Calculated properties

ωB97M-V//r²SCAN+rVV10 run on H2O adsorbed on α-quartz SiO2(0001) with 9.7 geminal silanols per nm², coverage 0.70 per nm², intact (remark: the same calculation in r2SCAN+rVV10 missed its lab check) finished: adsorption energy (negative if bound) = -0.44 eV
optB88-vdW//rev-vdW-DF2 run on Ti(C6H6)2 adsorbed on the Si-terminated C54-TiSi2(111) surface precovered with 15.4 Si atoms/nm², 1.82 nm² of surface per periodic cell (remark: the same calculation in rev-vdW-DF2 missed its lab check on clean surfaces; the surface itself rearranges; the layer is metastable) finished: adsorption energy (negative if bound) = -1.69 eV, change in adsorption energy from the clean surface (positive if weaker) = -0.53 eV
vdW-DF2 run on Mo(C6H6)2 adsorbed on bare TiN(100), coverage 0.86 per nm², intact (remark: the same calculation in r2SCAN+rVV10 missed its lab check) finished: adsorption energy (negative if bound) = -0.60 eV
rev-vdW-DF2//r²SCAN+rVV10 run on Hf(NEtMe)4 adsorbed on a free monolayer of WSe2, coverage 0.66 per nm², intact (remark: not checked against measurements) finished: adsorption energy (negative if bound) = -0.79 eV